Within r²SCAN+rVV10, P4/nmm PrOI(001) with a P63/mmc BN(0001) overlayer is found to have a separation work of 0.259 J/m^2, a shortest nearest-neighbor distance across the interface of 3.66 Å and an interface dipole Δ of -0.103 eV.